According to PET-OMat-S (machine-learned potential), ordered Sn₀.₅Si₀.₅BiTe₃ (P31m, #157) (remark: doubtful: it includes the strain energy of another functional's geometry) has a formation energy referenced to the P3̄1m phases of SnBiTe₃ and SiBiTe₃ of 5.083 meV atom⁻¹.